With LDA, we obtain for NiAl (CsCl-type) Σ7(321)[-111] STGB with Co substituted for Ni (3.26 solute atoms per nm²) (remark: the functionals differ on the solute's moment) a local magnetic moment on the Co solute of 0.00 μB.
Calculations on Co at the Σ5 [001] symmetric tilt grain boundary with (310) boundary plane in fcc Ir (substituting for Ir, 4.28 solute atoms per nm²) with PBEsol (remark: the solute's site lies off the boundary plane) yield a local magnetic moment on the Co solute of 1.22 μB.